Crystal  Symmetry  System  Method  Result
Mg$_3$NiO$_4$  Pm$\bar{3}$m, #221  (310) surface plane, outermost layer a half layer of Mg$_2$O$_2$, subsurface MgO (out of MgNiO$_2$) and Mg$_2$O$_2$ and, on the other side, outermost layer NiO (out of MgNiO$_2$), subsurface a half layer of Mg$_2$O$_2$ and MgNiO$_2$  r2SCAN+U  averaged surface energy E$_{surf}$ 1.67 J/m2; position of filled surface states above the valence band edge 0.45 eV; surface LUMO depth below the bulk conduction band minimum 0.76 eV; azimuthally averaged mean surface stress (tensile > 0) 2.2 N/m
Mg$_{0.625}$Zn$_{0.375}$SiP$_2$  I$\bar{4}$2d, #122  disordered solid solution  HSE06 hybrid DFT  calculated energy gap 2.01 eV